Calculated properties

BaTa2O6 [P-31m], -1.5% biaxial strain in the (11-20) plane by GGA-PBEsol => V/N 15.1 Å^3/atom
CaMgHgF6 [Imm2] by GGA-PBEsol => CBM effective mass 0.57 m_e
BaCo2Sn2 [I4/mmm] by vdW-DF-cx => net magnetization 0.15 μ_B/atom
TiB [Pnma] by BEEF-vdW => calculated E_gap 0.00 eV [observed: band gap 0 eV (a metal, no gap)]
Y2Co3RuP4 [C222] by PBEsol+DMFT => largest screened d-shell local moment in the paramagnetic phase 0.337 Bohr magnetons, largest instantaneous d-electron local moment 1.435 Bohr magnetons, quasiparticle mass enhancement 1.458
ordered Cd0.75Zn0.25Te0.75S0.25 [Pmm2], +2% uniaxial strain along [001] by Stillinger-Weber (force field) => strain-induced change in total energy 1.738 meV atom⁻¹, stress along the uniaxial loading direction (positive for tension) 0.934 GPa
Y2Si2O7 [Fd-3m] by OFR2 => calculated E_gap 5.05 eV
BaCuGe3 [I4mm] by MACE-MPA-0 (machine-learned potential) => C44 27.34 GPa, Poisson's ratio (Voigt–Reuss–Hill average) 0.314, longitudinal sound velocity v_l (polycrystalline) 3.717 km/s, polycrystalline transverse sound velocity 1.935 km/s, Θ_D (elastic) 229.9 K
CaSe2 [C2/m] by SCAN+rVV10 => V/N 29.3 Å^3/atom
SrNiBr6 [R-3m], on the lattice of RaNiBr6 by GGA-PBEsol => electronic DOS in a window of about ±0.2 eV centered on the Fermi energy 0.395 states/eV per atom
ScRhAu2 [I4/mmm] by r²SCAN => electronic DOS in a window of about ±0.2 eV centered on the Fermi energy 0.347 states/eV per atom, mean Fermi speed 4.087 10⁵ m/s, ħω_p (directional average) 3.530 eV, intraband plasma frequency ω_p (E ∥ ab) 2.922 eV, Drude ħω_p (c-axis component) 4.507 eV, ⟨ρλ⟩ (orientational average) 22.82 10⁻¹⁶ Ω m²
Ti2Au [I4/mmm] by HSE06 (remark: doubtful: it includes the strain energy of another functional's geometry) => ΔH_f -0.36 eV atom⁻¹